Simulation summary

| compound | space group | system | functional | remark | result |
|---|---|---|---|---|---|
| Si | Fd-3m | Ni_i at the undissociated 60° dislocation core, Burgers vector 1/2⟨110⟩, line along ⟨110⟩, glide plane (111), core structure: glide set, with a 5/7 ring and its core atoms paired along the line, one defect per 15.4 Å of line | r2SCAN meta-GGA | - | Ni nearest-neighbour distance at the dislocation core (q = 0) 2.25 angstrom; Löwdin charge on Ni at the dislocation core in charge state 0 0.55 e; distance of the lowest-energy site from the dislocation core centre, charge state 0 3.6 angstrom; Voronoi excess volume, before segregation, of its most favourable core site at charge 0 1.5 % |
| Ni_i in amorphous Zn2SiO4 | - | total cell charge +2, mean over cells of the lowest-energy site | r2SCAN meta-GGA | this method missed its lab check; a learned potential made the glass | first-neighbour distance of the Ni atom 1.96 angstrom |
| an extra Ni atom in amorphous Al2SiO5 | - | charge +2, mean over cells' lowest sites | r2SCAN meta-GGA | this method missed its lab check; a learned potential made the glass | first-neighbour distance of the Ni atom 1.96 angstrom |